| formula | case | method | remark | result |
|---|---|---|---|---|
| a free-standing (001) film of 4 cation layers cut from monoclinic (P21/c) Hf0.5Zr0.5O2 | Hf and Zr in alternate planes, with 2 H2O taken up on each face per 27 Å² cell | r²SCAN+rVV10 | not checked against measurements; sensitive to the arrangement of H | average M–O_2c bond length at the higher-vacuum-level surface 2.04 Å; Bader charge averaged over O atoms bound to 2 cations on the face of higher vacuum level -1.28 e; average M–O_3c bond length at the higher-vacuum-level surface 2.10 Å; Bader charge averaged over O atoms bound to 3 cations on the face of higher vacuum level -1.31 e; average bond length d of OH with 2 cation neighbors on the higher-vacuum-level side 2.19 Å; average net Bader charge of OH with 2 cation neighbors at the higher-vacuum-level surface -0.70 e |
| freestanding HfO2 membrane with (110) faces and 10 cation layers, derived from the polar oIII polymorph (Pca2_1) | polar along c, both faces bare | r²SCAN+rVV10 | not checked against measurements | average surface M–O_2c bond length 2.00 Å; mean net Bader charge of surface O coordinated to 2 metal atoms -1.26 e; average surface M–O_3c bond length 2.10 Å; mean net Bader charge of surface O coordinated to 3 metal atoms -1.31 e |